Simulation summary

r2SCAN predicts that zinc-blende ZnSe (space group F-43m) has a calculated band gap of 1.87 eV. When ZnSe (F-43m) is measured, the band gap is 2.7 eV (bulk).

PET-OMat-S (machine-learned potential) predicts that Ti6IrPd (space group I4/mmm) has a lowest Γ-point phonon frequency excluding acoustic modes (imaginary reported as negative) of 95.17 cm-1.

rVV10 predicts that trigonal ZrHf3S5Te3 (space group P3m1, trigonal) has a bulk modulus B0 of 33 GPa.

MS1 predicts that trigonal Ca2Au2PBi (space group P3m1, trigonal) (at 4 GPa) has an atomic volume of 22.5 Å³ per atom.

r2SCAN predicts that cubic Cu2Rh (space group Fd-3m, cubic) has a formation enthalpy of 0.11 eV/atom.

PBEsol predicts that rhombohedral ZnMgO2 (space group R3m, rhombohedral) (at 2.5 GPa) has a lowest Γ-point phonon frequency excluding acoustic modes (imaginary reported as negative) of 113.1 cm-1, a mean κ_lat (T = 300 K) of 43.76 W m-1 K-1, a κ_lat ⊥ c at 300 K of 49.63 W m-1 K-1, a c-axis component of the lattice thermal conductivity tensor at 300 K of 32.01 W m-1 K-1 and a mean κ_lat of the monoisotopic crystal at T = 300 K of 47.97 W m-1 K-1.

r2SCAN+D3(BJ)-ATM gives cubic Zn3BeTe4 (space group P-43m, cubic) an ε∞ (isotropic average) of 7.577, a polarization-averaged long-wavelength refractive index of 2.753 and an extraordinary minus ordinary refractive index of 0.000.

r2SCAN gives tetragonal Ga2InPAs2 (space group I-4m2, tetragonal) a hole effective mass (harmonic mean over directions) of 0.130 m0.

PBEsol predicts that Sr5CaAg4In2 (space group C2/m) has a Debye characteristic temperature from elastic data of 187.6 K.

PBEsol gives hexagonal SnZnZr (space group P63/mmc, hexagonal) a product of resistivity and electron mean free path along the c direction of 7.679 10⁻¹⁶ Ω m².

PBEsol predicts that tetragonal AgIrLa2 (space group P4/mmm, tetragonal) has a calculated band gap of 0.00 eV.

PBEsol+DMFT predicts that kotulskite (palladium monotelluride) (space group P63/mmc, hexagonal) has a largest lasting magnetic moment of any d shell in the paramagnetic regime of 0.032 μB, a largest instantaneous d-shell magnetic moment of 0.747 μB and a quasiparticle mass enhancement of 1.032.

PET-OMAD-S (machine-learned potential) gives hexagonal AgScO2 (space group P63/mmc, hexagonal) (-1% biaxial strain in the (0001) plane) an atomic volume of 13.3 Å³ per atom.

rVV10 predicts that BiTeBr (space group P21/m) (remark: doubtful: it relaxed to a cell whose proportions differ from the given one's by over 8%) has a maximum zone-centre phonon frequency ω_max of the modelled cell of 146.6 cm-1.

MACE-MPA-0+D3(BJ) (machine-learned potential) predicts that tetragonal GaSc2N3 (space group I4/mmm, tetragonal) has an atomic volume of 10.8 Å³ per atom.

HSE06+D3(BJ) predicts that Pt3TeS2Se3 (space group P3m1) (remark: doubtful: it relaxed to a cell whose proportions differ from the given one's by over 8%) has a DOS near EF (about ±0.2 eV) of 0.202 states/eV per atom.